DFT results

Within rev-vdW-DF2 on r2SCAN+rVV10 geometries, one triplet O2 molecule in non-crystalline SiO2 with 1 mol of OH per 6 mol of Si (simulation cell Si36O75H6) (single-cell bottleneck, center-to-nearest-atom distance 0.63 Å in the pristine glass, closest approach 1.97 Å between O and H) (remark: not checked against measurements; the glass is a bond-switching model; the search can miss sites where the gas takes an electron or reacts) is found to have an activation energy for permeation, from the gas phase to the top of the easiest path through the glass of 0.73 eV and an activation energy for diffusion, from the most stable site to the top of the easiest path through the glass of 0.97 eV.

A Mo atom (bonded to 6 F) of intact adsorbed MoF6 on bare NiSi(010), in the setting Pnma, whose b is the shortest axis (coverage 0.89 per nm²) was studied in r2SCAN ΔSCF on r2SCAN+rVV10 geometries (remark: its lab check passed, but had no case like this; the thin slab distorts; the surface is metastable, as it has a lower form; partly dissociated, with a bond stretched by over 18%; its calibration, in a metal, may not carry over; at best metastable, as a reacted form is lower; about the mean of a spin-split line; less sure for a transition metal in a compound), where its binding energy of the Mo 3d5/2 photoemission line (zero at the Fermi level, calibrated using one measured line) equals 229.62 eV.